Simulation summary

We ran r²SCAN+rVV10 on the Sc5Sb4Te(1 0 5) surface (Immm) and found that its work function Φ is 3.95 eV.

When Ho2CoC (P63/mmc) is calculated with DFT-r2SCAN, the mass per unit volume is 8.90 g cm⁻³, the energy relative to the most stable decomposition products is 292 meV per atom and the N(E_F) is 0.30 per eV per atom.